DFT results

DFT (r2SCAN) run on GaN, Ga-site vacancy adjacent to substitutional S on the N site, charge -1, C1 but nearly Cs symmetry, local vibrational mode: the 3rd highest of 4, in a phonon gap finished: fractional contribution of the defect's sulfur atom to the kinetic energy of the mode = 0.53, modal KE fraction (nearby N, higher value of 2) = 0.08, greater of the fractional contributions to the mode kinetic energy from the 2 Ga neighbours 2.26 Å away from the S of the defect = 0.07, lower of the kinetic energy distribution (KED) fractions for the 2 gallium atoms 2.26 Å from the defect's sulfur = 0.06, kinetic energy distribution (KED) fraction for one gallium atom 2.24 Å from the defect's sulfur = 0.05, fraction of the mode's kinetic energy on a nearby N atom (smaller contribution of 2 such atoms) = 0.03
DFT (r2SCAN) run on cubic Sc2O3, Sc-site vacancy adjacent to substitutional Al on the Sc site, charge 0, C1 symmetry, local vibrational mode: the 2nd highest of 2 found about its light atoms, mostly of atoms other than the defect's Al and O (remark: may lie within the host's longitudinal optical band) finished: fractional contribution to the kinetic energy of the mode from one oxygen atom located 1.81 Å from the defect aluminum = 0.21, mode KE fraction on one nearby O = 0.07, fractional contribution of the defect's aluminum atom to the kinetic energy of the mode = 0.07, fractional contribution to the kinetic energy of the mode from one oxygen atom located 1.82 Å from the defect aluminum = 0.04, fractional contribution to the kinetic energy of the mode from one oxygen atom located 2.04 Å from the defect aluminum = 0.03